First-principles data

TiMnGa2 (Pmmm), (110) surface, 4.4 Å film by PBEsol → work function φ 4.51 eV
Si4TaTi (010) (No. 13), 8.6 Å thick layer by r2SCAN → work function φ 4.17 eV